First-principles data

We ran GGA-PBEsol on a (10-10)-oriented surface of ZnPdSm (P-62m) (6.2 Å film) and found that its surface energy σ is 1.15 J/m2. When a neutral aluminum-site vacancy (VAl) in AlZr2C (R-3m) (28-atom cell, from the pure elements) is calculated with r2SCAN meta-GGA, the E_f is 2.00 eV. When the (100) surface of β-BiFeO3 (Pnma) (5.5 Å film) is calculated with MACE-MPA-0 (machine-learned potential) (remark: not the ground state), the surface energy σ is 0.58 J/m2. When substitutional manganese on the lithium site (MnLi) (6-fold site) in Li4NCl (C2/m) (under -1.5% of biaxial strain in the (10-10) plane (on the ordered crystal's own axes), 1 in 16) is calculated with GGA-PBEsol, the total magnetization of the cell is 3.936 μ_B and the highest spin moment of any atom is 3.253 μ_B.